HISS predicts that Fe in an interstitial position in alpha-Al$_2$O$_3$ (spin state with total moment 2 μB for defect charge +2 and 3 μB for defect charge +1, metastable form of the defect at charge +2) (remark: a lower electronic state was found; from an extrapolated curve; such barriers missed their lab check, and real ones can be far lower) has a classical h⁺ capture barrier (CCD curve crossing, q$_{initial}$ = +1) of 1.78 eV.
PBE0-D3(BJ)/SMD//B3LYP-D4 with no outer waters gives the aqueous conversion of [Ti(C2H3O2)(H2O)5]²⁺ (pentagonal bipyramidal, doublet, ligand bound by 2 carboxyl O) to [Ti(C2H4O2)(OH)(H2O)4]²⁺ (octahedral, doublet, ligand bound by 1 carboxyl O, protonated at carboxyl O) (balanced by liquid water; ligand, in any protonation state: acetate) (remark: not checked against measurements) a ΔG°(25 °C) of 13.9 kJ mol⁻¹.
optB88-vdW//rev-vdW-DF2 predicts that COOH adsorbed on a Si-terminated ZrSi$_2$(021) slab (axes c < a < b) (remark: the same calculation in rev-vdW-DF2 missed its lab check) has a formation energy relative to H$_2$O(g), CH$_4$(g) and H$_2$(g) of 0.82 eV.
DFT-PBEsol gives perovskite-phase CaTiO$_3$ with Na occupying 4 of the Ca sites and Nb occupying 4 of the Ti sites in 8 formula units (single SQS, zero stress, space group P1, pseudocubic axes with a ≤ b ≤ c) (remark: not checked against measurements; the perovskite cell's tilts and polarity may come from its cation order; the cell is polar, so this may be a frozen ferroelectric's response; includes local shifts around the defects) an ionic dipole moment per unit volume from formal charges of 13.1 μC/cm².
DFT (r2SCAN) predicts that Sn on Si's site at the C core of the basal 90° Shockley partial in SiC (space group P63mc) (4H polytype, Burgers vector 1/3⟨1-100⟩, line along ⟨11-20⟩, glide plane (0001), core structure: glide set, with the single-period reconstruction, one defect per 12.3 Å of line) has a d$_{min}$(Sn–X) in bulk, X = any neighboring atom, charge state 0 of 2.09 Å, a Löwdin charge of Sn in the bulk, charge state 0 of 1.09 e and a relaxation volume in the bulk, charge state 0 of 9.6 Å3.
ωB97M-V//r²SCAN+rVV10 gives HCOOH on non-crystalline HfO$_2$ with 6.7 F per nm² (coverage 0.84 per nm², reacted: split into CHO2 (on Hf) and H (on O), 1 O-H bond opened) (remark: not checked against measurements; one small patch, and a learned potential made the glass; the surface is metastable, as it has a lower form; other products may be lower) an adsorption energy of the reacted state relative to the gas-phase molecule (negative if exothermic) of -1.84 eV.
PBEsol on r²SCAN+rVV10 geometries predicts that a superlattice of alternating (110) layers of perovskite BaTiO$_3$ and BaSnO$_3$ (alternating layers 1 and 1 cation planes thick, unstressed, P4mm structure, pseudocubic setting with a ≤ b) (remark: this method missed its lab check) has an electronic dielectric constant along a of 5.24, a clamped-ion permittivity along the b axis of 5.24 and a high-frequency relative permittivity parallel to the c axis of 4.99.
one-shot HSE06 on r²SCAN+rVV10 orbitals and geometries predicts that a freestanding (110)-oriented rutile TiO$_2$ (P42/mnm) film 6 cation layers thick (2×1 cell, bare, 1 Mg on Ti sites and 1 O vacancy per 38 Å² cell, dopants in the outermost cation layer) (remark: not checked against measurements; the k-mesh can miss a band edge) has an E$_{vac}$ − E$_{VBM}$ at the surface closest to the dopants of 7.65 eV and an ionisation energy of the far face of 8.23 eV.
HSE06-D3(BJ)//r²SCAN+rVV10 gives the reaction F* + H* → HF(g) (recombinative desorption) at the two atoms of one dimer (Ge-F and Ge-H) on otherwise Cl-covered Ge(001)-2×1 (2.56 nm² cell) (remark: r2SCAN+rVV10 missed its lab check on barriers) an activation energy barrier (E$_a$) of 1.76 eV and a reverse reaction barrier relative to the adsorbed product state of 0.84 eV.
PBEsol with a finer k-mesh on r²SCAN+rVV10 geometries predicts that a short-circuited metal-ferroelectric-metal capacitor with (001)-oriented Pca21 ZrO$_2$ and IrAl(110) electrodes (single-domain slab with 8 cation planes, IrAl in the CsCl structure strained to fit it, atomically abrupt interfaces, polarization measured from the cubic fluorite structure) (remark: the same calculation in r2SCAN+rVV10 missed its lab check; includes any change in the interface's bonding) has a ferroelectric modulation of the electron barrier height (polarisation away from minus towards the electrode) of -0.31 eV.
PBEsol ΔSCF on r²SCAN+rVV10 geometries gives a C atom (in CH3; bonded to 3 H, and to 3 W of the surface) of the adsorbed product of the step AlMe2(OiPr) → AlMe(OiPr)* + Me* on uncovered (110) face of tungsten (adsorbed at a surface density of 0.88 × 10¹⁴ per cm²) (remark: its lab check passed, but had no case like this; the product may have lower forms) an E$_B$(C 1s) (E$_F$ = 0, calibrated to one experimental line) of 284.59 eV.
DFT-PBEsol predicts that the perovskite modification of PbTiO$_3$ (epitaxial (111) film at 0% misfit strain, monoclinic Cm) (remark: not checked against measurements) has a lowest Γ-point optical phonon frequency (20-atom cell, no LO-TO splitting) of 43 cm⁻¹ and a frequency of the hardest optical Γ mode in the 20-atom cell with no LO-TO correction of 812 cm⁻¹.
r²SCAN+rVV10 gives one Se atom on a free-standing hexagonal BN monolayer with one N atom and its three nearest neighbours removed and each of the 6 pore-edge atoms saturated by one H (remark: barely checked against measurements) a binding energy at the most stable site (relative to the free atom, positive if bound) of 0.72 eV and a deepest-site energy with respect to the adsorbed atom on the undefected layer of -0.27 eV.
DFT-PBEsol gives the band of the umbrella of CH3 bonded to Ga (2 modes per cell) at the reacting site before the step O-GaMe2* + H2O → O-GaMe(OH)* + CH4 (earlier: GaMe3 binds at O-H and loses Me as CH4) on amorphous InGaZnO$_4$ with a surface OH density of 6.9 nm⁻² (computational cell 1.2 nm² in area) (remark: not checked against measurements; one small patch, and a learned potential made the glass; noisy force constants) an IR intensity per cell with the field normal to the surface of 3.2 km/mol.
HSE06-D3(BJ)//r²SCAN+rVV10 predicts that the etch step *AsH2 + *AsH → *As + AsH3(g) (AsH3 forming from AsH2 and a neighbouring AsH; once the site has reacted with 3 HBr) on bare GaAs(110) (1.35 nm² cell) (remark: not checked against measurements; other bonds change too; the initial surface may have a lower form) has a reaction energy (to the separated products, at the best site found) of 1.14 eV.
DFT-PBEsol gives Si self-diffusion in bulk diamond-cubic Si (charge state 0) (remark: not checked against measurements) an energy of formation of a Si self-interstitial of 3.26 eV.